Formula & Space group & Functional & Average volume per atom [A^3/atom] \\
\hline
ordered Sn$_{0.25}$Si$_{0.75}$O$_2$ & Immm, no. 71 & PBEsol & 9 \\
Sn$_3$ZnTi$_{12}$ & Im$\bar{3}$m, no. 229 & MACE-MPA-0 (machine-learned potential) & 18 \\